With r2SCAN+rVV10, we obtain for rock salt Zn0.67Mg0.33O with Sc on 12.5% of the cation sites and compensating vacancies on 6.25% of the cation sites (stress-free, one quasi-random Zn23Mg16Sc6O48 cell) a mean Bader charge of Zn of 1.32 e, a mean Bader charge of Mg of 1.75 e, a mean Bader charge of Sc of 2.06 e and a mean Bader charge of O of -1.47 e.

With r2SCAN+rVV10, we obtain for wz-ZnO:Na,In with 16.7% Na and 16.7% In as percentages of all cation sites (zero external stress, random alloy modelled by one Zn32Na8In8O48 SQS) a mean Bader charge of Zn of 1.28 e, a mean Bader charge of Na of 0.85 e, a mean Bader charge of In of 1.83 e and a mean Bader charge of O of -1.30 e.

With r2SCAN+rVV10, we obtain for Se-doped layered hexagonal Zn0.67Mg0.33O, held flat, with Se on 2.08% of anion sites (zero external stress, random alloy modelled by one Zn32Mg16O47Se SQS) a mean Bader charge of Zn of 1.29 e, a mean Bader charge of Mg of 1.74 e, a mean Bader charge of O of -1.45 e and a mean Bader charge of Se of -0.99 e.